First-principles data

| formula | symmetry | method | bulk elastic modulus [GPa] |
|---|---|---|---|
| Hf4SiGe3S4 | I-42m, #121 | PET-OMAD-S (machine-learned potential) | 132 |
| Ta2WCu | P4/mmm | MACE-MPA-0 (machine-learned potential) | 217 |
| K4Cl3F | Pm-3m, #221 | PBE | 18 |
| AuAg2In | P-6m2, #187 | PBEsol | 104 |